{"formula": "HfN (hafnium nitride)", "sg": "Fm-3m", "case": "solute Cd atoms, rich limits set by the pure elements or spontaneous vacancies, ignoring other compounds", "xc": "DFT-r2SCAN", "remark": "this method missed its lab check", "equilibrium Ea for Hf-vacancy-assisted diffusion from the ground-state site, Hf-rich [eV]": 5.21, "activation energy for N-vacancy-mediated diffusion at equilibrium under Hf-rich conditions, referenced to the most stable site [eV]": 6.34, "activation energy for Hf-vacancy-mediated diffusion at equilibrium under N-rich conditions, referenced to the most stable site [eV]": 4.32, "equilibrium Ea for N-vacancy-assisted diffusion from the ground-state site, N-rich [eV]": 9.00}
{"formula": "HfC", "sg": "Fm-3m", "case": "dissolved Ga, rich limits set by the pure elements or spontaneous vacancies, ignoring other compounds", "xc": "RPBE on r2SCAN geometries", "remark": "the same calculation in r2SCAN missed its lab check; this route is in doubt", "equilibrium Ea for Hf-vacancy-assisted diffusion from the ground-state site, Hf-rich [eV]": 12.18, "activation energy for Hf-vacancy-mediated diffusion at equilibrium under C-rich conditions, referenced to the most stable site [eV]": 8.95}